Na5InF8 in I-4; PET-MAD-S 1.6 (machine-learned potential); K0 60 GPa
Mg4Pt3Hg in P4/mmm; PET-OMat-S (machine-learned potential); K0 100 GPa